{"formula": "Rb2VI4Br2", "sg": "#12", "xc": "r2SCAN+U+rVV10", "spontaneous magnetization [T]": 0.036}